DFT results

Within DFT (PBEsol), MoSi [P4/nmm] is found to have a B0 of 236 GPa.